Calculations on a neutral interstitial C atom (C_i) in cubic Ag1 Au1 Sb1 (space group F-43m) (24-atom simulation cell) with PBEsol yield an electronic density of states near the Fermi level (within about 0.4 eV) of 0.363 states/eV per atom. Calculations on a Eu atom occupying a La lattice site (Eu_La) in monoclinic Ba2 La1 Nb1 O6 (space group C2/m) (substitution level 1/4) with PBEsol yield a calculated largest energy gap near the Fermi level of 2.086 eV and a calculated energy of the lowest unoccupied state relative to the highest occupied state of 0.000 eV.